At the PBEsol level, Si substituting for As (site 1 of 2) in Ga2Al2As3Sb (Cmm2) (1 in 12) shows a calculated widest band gap in the vicinity of the Fermi level of 0.351 eV and a calculated energy gap between occupied and unoccupied states of 0.000 eV. According to PBEsol0, a neutral V$_{\mathrm{Zn}}$ center in rhombohedral MgSeTeZn (No. 160) (28-atom simulation cell) has a calculated widest band gap in the vicinity of the Fermi level of 1.623 eV and a largest atomic spin magnetic moment of 0.347 μ_B. At the HSE06 level, the (100) surface of Y5CS5 (C2/m) (5.7 Å film) shows a calculated energy gap of 0.00 eV. According to HISS+SOC, orthorhombic BiCuSe$_2$ (No. 62) has a calculated widest band gap in the vicinity of the Fermi level of 0.916 eV and a calculated energy gap between occupied and unoccupied states of 0.916 eV. At the WC level, monoclinic Ca$_3$MgO$_{12}$Ti$_4$ (No. 6) shows a calculated energy gap of 2.46 eV. According to HSE06, orthorhombic BiSbSc$_2$ (No. 57) has a calculated energy gap of 0.00 eV. At the r2SCAN level, Cu substituting for Ir in Ta4Ir (I4/m) (1 in 5) shows a ΔE$_{sub}$ of 2.20 eV. According to HSE06, a neutral V$_{\mathrm{Zn}}$ center in cubic Ru$_2$WZn (No. 225) (relative to the pure elements, supercell of 32 atoms) (remark: doubtful: it includes the strain energy of another functional's geometry) has an energy of formation of 2.69 eV. According to r2SCAN, a neutral V$_{\mathrm{Mg}}$ center in trigonal ordered Mg$_{0.25}$Cd$_{0.75}$Se (No. 156) (32-atom simulation cell) has a calculated widest band gap in the vicinity of the Fermi level of 1.105 eV and a calculated energy gap between occupied and unoccupied states of 0.085 eV. According to HSE06+D3(BJ), a neutral Te$_{\mathrm{W}}$ center in monoclinic NbS$_3$TeW (No. 6) (relative to the pure elements, supercell of 36 atoms) (remark: doubtful: it includes the strain energy of another functional's geometry) has an energy of formation of 3.49 eV. According to PBEsol, YMn6Ge6 (P6/mmm) has a magnetization M of 0.87 μ_B/atom. At the HSE06 level, rhombohedral F$_6$RuTl (No. 166) shows an a of 7.869 Å, a c of 7.894 Å, a ρ$_{calc}$ of 4.936 g/cc, an average nearest-neighbor distance ⟨d$_{NN}$⟩ of 2.005 Å and a minimum interatomic distance of 1.855 Å. According to HSE06, a (11$\bar{2}$0)-oriented trigonal AtO$_6$RhSr surface (No. 149) (5.4 Å slab) has an ionisation energy of 6.41 eV. At the HSE06 level, a (001)-oriented monoclinic Au$_2$Ga$_4$Sc$_3$ surface (No. 12) (7.3 Å slab) shows a calculated energy gap of 0.00 eV. According to r2SCAN, a (001)-oriented orthorhombic ordered PbS$_{0.8}$Te$_{0.2}$ surface (No. 71) (10.6 Å slab) has an ionisation energy of 4.42 eV. At the r2SCAN level, the (101) surface of Ca3Ag2Zn (P4/mmm) (3.4 Å film) shows a calculated energy gap of 0.00 eV. According to PBEsol+DMFT, Ti3Pt (Pm-3n) has a long-time d-shell moment in the paramagnet (maximum over sites) of 0.194 μ_B and a largest unscreened (instantaneous) d-shell local moment of 1.641 μ_B. At the HSE06 level, a 2D sheet of Br$_6$CaPb$_2$ shows an EA of 3.64 eV. According to rMS-RPBEl, a (110)-oriented orthorhombic BaBiCdPSr surface (No. 36) (13.3 Å slab) (remark: doubtful: it includes the strain energy of another functional's geometry) has a surface energy of 0.57 J/m². According to MACE-MPA-0 (machine-learned potential), the (010) surface of LaBiO3 (P21/c) (9.5 Å film) has a surface energy of 0.24 J/m². According to SOGGA, a Cd$_{\mathrm{Mn}}$ center in monoclinic CrMnV$_3$ (No. 15) (1-in-6 replacement) has a density of states within about 0.4 eV of the Fermi energy of 0.788 states/eV per atom. According to MACE-MPA-0 (machine-learned potential), a neutral Si$_{\mathrm{Sn}}$ center in tetragonal ordered Sn$_{0.1}$Si$_{0.9}$ (No. 82) (40-atom supercell, Sn-rich conditions) has an energy of formation of -0.35 eV. According to r2SCAN, a (110)-oriented tetragonal ordered W$_{0.5}$Mo$_{0.5}$Al surface (No. 99) (9.1 Å slab) has a density of states within about 0.2 eV of the Fermi energy of 0.448 states/eV per atom. At the CAM-B3LYP level, H3GaNF3 (C2) shows a calculated widest band gap in the vicinity of the Fermi level of 10.73 eV and a calculated energy gap between occupied and unoccupied states of 10.73 eV.